Q: What does r²SCAN ΔSCF give for N on O's site next to a vacancy of O in MgO (Fm-3m) (charge -1, atom: Mg with 1 N at 2.05 Å and 4 O at 2.11 to 2.16 Å, 2.1 Å from the defect) (remark: such values missed their lab check, which had only other elements; the frozen core may make Mg's shifts 10 to 20% too large)?
A: The Mg 2p core-electron binding energy shift (ΔCEBE) relative to the pristine lattice is -1.33 eV, the initial-state Mg 2p binding-energy shift with respect to the pristine crystal is -0.91 eV and the final-state term of the Mg 2p CLS (referenced to the defect-free bulk) is -0.42 eV.